Calculated properties

r²SCAN predicts that one impact of a neutral 25 eV Cl atom on bare W(110) (incident along the normal, on a line that passes 0.87 Å from W at the top and 0.84 Å from W 2.1 Å below the top, slab at 0 K, at the moment of the greatest force on the projectile) (remark: not checked against measurements; one trajectory, not a mean) has a potential energy with respect to the substrate at rest and the projectile at infinite separation of 13.37 eV.